HSE06 run on InSb5Se4Te5, neutral antimony-on-selenium antisite (Sb_Se) (site 1 of 4) in a sheet, 30-atom cell, from the pure elements (remark: doubtful: it includes the strain energy of another functional's geometry) finished: energy of formation = 1.11 eV